A (021) slab of Pt3Cu2Ga2 (Ibam) was studied in r²SCAN, where its electron work function equals 4.9 eV.
Within r²SCAN, a (001) slab of ZrPtAu2 (Pmmn) is found to have an electron work function of 4.7 eV.
Within r²SCAN, the (100) surface of LaPt4Hg (F-43m) is found to have an electron work function of 3.5 eV.
A (11-21) slab of LiTa2S6 (P-31m) was studied in r2SCAN+D4, where its electron work function equals 4.4 eV.